{"formula": "cubic InS", "sg": "Fm-3m", "xc": "LDA", "density of states within about 0.4 eV of the Fermi level [states/eV per atom]": 0.455}
{"formula": "ZrTi2C", "sg": "P63/mmc", "case": "P substituting for C, 12.5% P", "xc": "LDA", "density of states within about 0.4 eV of the Fermi level [states/eV per atom]": 0.854}
{"formula": "orthorhombic Si2W", "sg": "Immm", "case": "In-on-Si substitution (InSi), under -0.5% of biaxial strain in the (100) plane, 1 in 18", "xc": "PBE", "density of states within about 0.4 eV of the Fermi level [states/eV per atom]": 0.168}
{"formula": "trigonal PtSe4Ta", "sg": "P-3m1", "xc": "r2SCAN+rVV10", "density of states within about 0.4 eV of the Fermi level [states/eV per atom]": 0.305}